indium gallium oxide (amorphous, 1 In per 5 Ga), Ga atom (bonded to 4 O; 3.34 Å from the defect) at an O vacancy (charge 0; the missing O was bonded to 1 In and 2 Ga; nearest metals Ga at 1.3 Å, Ga at 1.4 Å, In at 2.6 Å, Ga at 3.3 Å and In at 3.7 Å)
functional: HSE06 on r2SCAN geometries
remark: such values missed their lab check; a learned potential made the glass
quadrupole interaction constant C_Q of the ⁷¹Ga nucleus: -17.9 MHz

amorphous Ga2O3, Ga atom (bonded to 4 O at 1.85 to 1.92 Å), defect-free, quenched sample 6
functional: r2SCAN meta-GGA
remark: such values missed their lab check; a learned potential made the glass
quadrupole interaction constant C_Q of the ⁷¹Ga nucleus: 7.5 MHz
quadrupole asymmetry parameter η: 0.77

gallium zinc oxide (amorphous, 5 Ga per 1 Zn), Ga atom (bonded to 4 O; to 5 O without the defect; 3.45 Å from the defect) at interstitial H (charge +1; as a hydroxyl; nearest metals Ga at 2.3 Å, Zn at 2.4 Å, Zn at 2.8 Å, Ga at 3.0 Å and Ga at 3.3 Å)
functional: LAK on r2SCAN geometries
remark: such values missed their lab check; a learned potential made the glass
quadrupole interaction constant C_Q of the ⁷¹Ga nucleus: 31.0 MHz

amorphous In-Ga-Zn oxide (In:Ga:Zn = 2:3:1), Ga atom (neighbours O at 1.85, 1.92, 1.94 and 2.00 Å; H at 1.70 Å; nearest metal Ga at 2.90 Å; 1.7 Å from the defect) at interstitial H (charge -1; as H on metal; nearest metals Ga at 1.7 Å, Zn at 1.8 Å, Ga at 2.7 Å, Ga at 3.1 Å and In at 3.2 Å)
functional: LAK on r2SCAN geometries
remark: such values missed their lab check; a learned potential made the glass; usually not the lowest form at this charge
quadrupole interaction constant C_Q of the ⁷¹Ga nucleus: 10.6 MHz
quadrupole asymmetry parameter η: 0.57

gallium zinc oxide (amorphous, 2 Ga per 1 Zn), Ga atom (bonded to 5 O at 1.86 to 2.10 Å), defect-free quenched configuration #3
functional: r2SCAN meta-GGA
remark: such values missed their lab check; a learned potential made the glass
quadrupole interaction constant C_Q of the ⁷¹Ga nucleus: 17.4 MHz
quadrupole asymmetry parameter η: 0.53

gallium zinc oxide (amorphous, 1 Ga per 1 Zn), Ga atom (bonded to 4 O; 3.84 Å from the defect) at interstitial H (charge +1; as a hydroxyl; nearest metals Ga at 2.3 Å, Ga at 2.3 Å, Zn at 2.4 Å, Ga at 2.7 Å and Zn at 3.0 Å)
functional: r2SCAN meta-GGA
remark: such values missed their lab check; a learned potential made the glass; includes a lasting rearrangement of the glass
quadrupole interaction constant C_Q of the ⁷¹Ga nucleus: 12.2 MHz
quadrupole asymmetry parameter η: 0.60

non-crystalline In–Ga–Zn oxide with [In]:[Ga]:[Zn] = 1:4:1, Ga atom (bonded to 5 O at 1.87 to 2.09 Å), defect-free quenched configuration #8
functional: r2SCAN meta-GGA
remark: such values missed their lab check; a learned potential made the glass
quadrupole interaction constant C_Q of the ⁷¹Ga nucleus: -11.3 MHz
quadrupole asymmetry parameter η: 0.39

non-crystalline In–Ga–Zn oxide with [In]:[Ga]:[Zn] = 1:2:1, Ga atom (with a share of the trapped electrons; neighbours O at 1.90, 1.93, 2.12 and 2.31 Å; nearest metal Ga at 2.70 Å; 1.53 Å from the defect) at an O vacancy (charge 0; the missing O was bonded to 1 In and 2 Ga; nearest metals Ga at 1.5 Å, Ga at 1.6 Å, In at 2.3 Å, Zn at 2.9 Å and Zn at 2.9 Å)
functional: LAK on r2SCAN geometries
remark: such values missed their lab check; a learned potential made the glass
quadrupole interaction constant C_Q of the ⁷¹Ga nucleus: 25.8 MHz
quadrupole asymmetry parameter η: 0.31

indium gallium oxide (amorphous, 1 In per 2 Ga), Ga atom (bonded to 4 O; 2.38 Å from the defect) at interstitial H (charge +1; as a hydroxyl; nearest metals Ga at 2.4 Å, Ga at 2.5 Å, In at 2.6 Å, Ga at 2.9 Å and In at 3.3 Å)
functional: LAK on r2SCAN geometries
remark: such values missed their lab check; a learned potential made the glass; includes a lasting rearrangement of the glass
quadrupole interaction constant C_Q of the ⁷¹Ga nucleus: 8.9 MHz

indium gallium oxide (amorphous, 1 In per 1 Ga), Ga atom (bonded to 4 O; 2.88 Å from the defect) at an O vacancy with one H 3.3 Å away (charge -1; as H on metal; the missing O was bonded to 1 In and 2 Ga; the metals nearest to the vacant site are In at 1.5 Å, Ga at 1.7 Å, Ga at 2.7 Å, Ga at 3.5 Å and In at 3.7 Å)
functional: HSE06 on r2SCAN geometries
remark: such values missed their lab check; a learned potential made the glass; metals trap two of the electrons, and in HSE06 such forms are almost never as stable as charge +1
quadrupole interaction constant C_Q of the ⁷¹Ga nucleus: 32.3 MHz

non-crystalline In–Ga–Zn oxide with [In]:[Ga]:[Zn] = 2:1:3, Ga atom (bonded to 4 O; 3.15 Å from the defect) at interstitial H (charge -1; as a hydroxyl; nearest metals Zn at 2.5 Å, Ga at 2.7 Å, Zn at 2.7 Å, In at 2.9 Å and In at 2.9 Å)
functional: HSE06 on r2SCAN geometries
remark: such values missed their lab check; a learned potential made the glass; it may ionize in a larger cell; metals trap two of the electrons, and in HSE06 such forms are almost never as stable as charge +1; includes a lasting rearrangement of the glass
quadrupole interaction constant C_Q of the ⁷¹Ga nucleus: -15.2 MHz

a-InGaZnO₄, Ga atom (bonded to 4 O; to 5 O without the defect; 3.63 Å from the defect) at interstitial H (charge -1; as H on metal; nearest metals Zn at 1.6 Å, In at 1.9 Å, Zn at 2.5 Å, Ga at 3.5 Å and Ga at 3.5 Å)
functional: HSE06 on r2SCAN geometries
remark: such values missed their lab check; a learned potential made the glass; usually not the lowest form at this charge
quadrupole interaction constant C_Q of the ⁷¹Ga nucleus: -25.3 MHz